formula; theory; bulk modulus [GPa]
C40 tantalum digermanide; r2SCAN+rVV10; 168